First-principles data

monoclinic Rb2SiS3 [#12]
functional: r2SCAN
ρ: 2.72 g/cm³
signed distance to the hull of all other phases (positive above): -39 meV/atom
atomization energy per atom: 3.81 eV atom⁻¹

DyBiBr6 [C2]
functional: rev-vdW-DF2
ρ: 5.05 g/cm³
signed distance to the hull of all other phases (positive above): 4 meV/atom

tetragonal MgCdSe2 [#115]
functional: r2SCAN+rVV10
ρ: 4.51 g/cm³
signed distance to the hull of all other phases (positive above): 12 meV/atom
atomization energy per atom: 3.22 eV atom⁻¹

rhombohedral YInTe2 [#166]
functional: r2SCAN
ρ: 5.59 g/cm³
signed distance to the hull of all other phases (positive above): 21 meV/atom
atomization energy per atom: 3.93 eV atom⁻¹

hexagonal PrMg5 [#191]
functional: revTPSS
ρ: 2.87 g/cm³
DOS(E_F): 0.77 per eV per atom

half-Heusler yttrium palladium bismuthide [#216]
functional: r2SCAN+rVV10
ρ: 9.10 g/cm³
signed distance to the hull of all other phases (positive above): -137 meV/atom
atomization energy per atom: 4.83 eV atom⁻¹

orthorhombic CoSn4 [#68]
functional: r2SCAN
ρ: 7.92 g/cm³
signed distance to the hull of all other phases (positive above): 87 meV/atom
atomization energy per atom: 3.47 eV atom⁻¹
DOS(E_F): 0.38 per eV per atom

tetragonal TcIr8 [#139]
functional: r2SCAN+rVV10
ρ: 21.47 g/cm³
signed distance to the hull of all other phases (positive above): -20 meV/atom
atomization energy per atom: 7.59 eV atom⁻¹
DOS(E_F): 0.71 per eV per atom

hexagonal YMgAg [#189]
functional: r2SCAN
ρ: 5.23 g/cm³
signed distance to the hull of all other phases (positive above): -25 meV/atom
atomization energy per atom: 3.19 eV atom⁻¹
DOS(E_F): 0.80 per eV per atom

Rb2AgAsS4 [Fddd]
functional: r2SCAN
ρ: 3.26 g/cm³
atomization energy per atom: 3.07 eV atom⁻¹

orthorhombic Ca2Cu2Sn3 [#63]
functional: r2SCAN+rVV10
ρ: 5.88 g/cm³
signed distance to the hull of all other phases (positive above): 40 meV/atom
atomization energy per atom: 3.73 eV atom⁻¹
DOS(E_F): 0.36 per eV per atom

triclinic Y3Cu3Sb4 [#1], spin-restricted
functional: r2SCAN+rVV10
ρ: 6.93 g/cm³
atomization energy per atom: 4.28 eV atom⁻¹
DOS(E_F): 0.092 per eV per atom

rhombohedral Th2CN [#166]
functional: r2SCAN
ρ: 11.05 g/cm³
signed distance to the hull of all other phases (positive above): -3 meV/atom
atomization energy per atom: 7.17 eV atom⁻¹
DOS(E_F): 0.31 per eV per atom

cubic samarium stannate [#227]
functional: r2SCAN
ρ: 7.39 g/cm³
signed distance to the hull of all other phases (positive above): -111 meV/atom

Rb2SeCl4 [I4/mmm]
functional: r2SCAN
ρ: 2.78 g/cm³
signed distance to the hull of all other phases (positive above): 30 meV/atom
atomization energy per atom: 2.78 eV atom⁻¹

orthorhombic TiAsTe [#71]
functional: r2SCAN+rVV10
ρ: 6.92 g/cm³
signed distance to the hull of all other phases (positive above): -14 meV/atom
atomization energy per atom: 4.29 eV atom⁻¹
DOS(E_F): 0.11 per eV per atom

CaRh6Ge4 [P-6m2]
functional: r2SCAN
ρ: 9.29 g/cm³
signed distance to the hull of all other phases (positive above): -29 meV/atom
atomization energy per atom: 5.27 eV atom⁻¹
DOS(E_F): 0.39 per eV per atom

tetragonal Nb3Ru5B2 [#127]
functional: r2SCAN
ρ: 10.08 g/cm³
signed distance to the hull of all other phases (positive above): -52 meV/atom
atomization energy per atom: 6.83 eV atom⁻¹
DOS(E_F): 0.20 per eV per atom

triclinic NiGa14AlO24 [#1]
functional: HSEsol
ρ: 5.93 g/cm³
signed distance to the hull of all other phases (positive above): 24 meV/atom

Sc3Si [P42/n]
functional: r2SCAN
ρ: 3.14 g/cm³
signed distance to the hull of all other phases (positive above): 36 meV/atom
atomization energy per atom: 4.69 eV atom⁻¹
DOS(E_F): 0.94 per eV per atom

triclinic P4O7S [#2]
functional: r2SCAN
ρ: 2.22 g/cm³
signed distance to the hull of all other phases (positive above): 69 meV/atom
atomization energy per atom: 4.73 eV atom⁻¹

orthorhombic Y2GaS [#63]
functional: r2SCAN
ρ: 5.16 g/cm³
signed distance to the hull of all other phases (positive above): 4 meV/atom
atomization energy per atom: 5.05 eV atom⁻¹
DOS(E_F): 0.39 per eV per atom

Na2ReO3 [P63/mcm]
functional: r2SCAN+rVV10
ρ: 5.87 g/cm³
signed distance to the hull of all other phases (positive above): -39 meV/atom
atomization energy per atom: 4.99 eV atom⁻¹

cubic Ni27ZnSi26 [#221]
functional: r2SCAN
ρ: 6.69 g/cm³
signed distance to the hull of all other phases (positive above): 211 meV/atom
atomization energy per atom: 4.86 eV atom⁻¹
DOS(E_F): 0.22 per eV per atom

tetragonal ScHf4TaGe4 [#83]
functional: r2SCAN
ρ: 11.08 g/cm³
signed distance to the hull of all other phases (positive above): 39 meV/atom
atomization energy per atom: 6.01 eV atom⁻¹
DOS(E_F): 0.58 per eV per atom

alpha-germanium selenide [#62]
functional: r2SCAN+rVV10
ρ: 5.32 g/cm³
signed distance to the hull of all other phases (positive above): 29 meV/atom
atomization energy per atom: 3.59 eV atom⁻¹
observed: density 5.52 g/cm³ (orthorhombic), cohesive energy 642 kJ/mol (heats of formation)

monoclinic PN9S [#14]
functional: r2SCAN+rVV10
ρ: 1.81 g/cm³
signed distance to the hull of all other phases (positive above): 615 meV/atom
atomization energy per atom: 4.05 eV atom⁻¹

Y2Ir2Ga [Immm]
functional: PBEsol
ρ: 10.69 g/cm³
DOS(E_F): 0.55 per eV per atom

trigonal Pt2Al3 [#164]
functional: r2SCAN
ρ: 9.82 g/cm³
signed distance to the hull of all other phases (positive above): -59 meV/atom
atomization energy per atom: 5.51 eV atom⁻¹
DOS(E_F): 0.17 per eV per atom
observed: Pt2Al3 (phase not stated): density 9.862 g/cm³ (phase stable below 1794 K, X-ray)

orthorhombic W2NiB2 [#71]
functional: r2SCAN
ρ: 14.54 g/cm³
signed distance to the hull of all other phases (positive above): -36 meV/atom
atomization energy per atom: 7.05 eV atom⁻¹
DOS(E_F): 0.29 per eV per atom

tetragonal AuSn3 [#121]
functional: r2SCAN+rVV10
ρ: 9.41 g/cm³
signed distance to the hull of all other phases (positive above): 95 meV/atom
atomization energy per atom: 3.54 eV atom⁻¹
DOS(E_F): 0.40 per eV per atom

rhombohedral Li2Ni3Sb2 [#160]
functional: r2SCAN
ρ: 7.06 g/cm³
signed distance to the hull of all other phases (positive above): 22 meV/atom
atomization energy per atom: 3.51 eV atom⁻¹
DOS(E_F): 0.53 per eV per atom